Simulation summary

bilayer of a-Al₂O₃ on top of a-InGaZnO₄, added S atom (bonded to 2 Al at 2.21 to 2.43 Å and 2 In at 2.46 to 2.47 Å; 0.3 Å into the amorphous Al2O3 from the interface) at an O vacancy with added S (charge 0; 0.3 Å into the amorphous Al2O3 from the interface) in a stack | DFT-HSE06 (remark: one small model of the interface; includes a wider rearrangement of the stack) | IAO partial charge on S in the ground state -0.33 e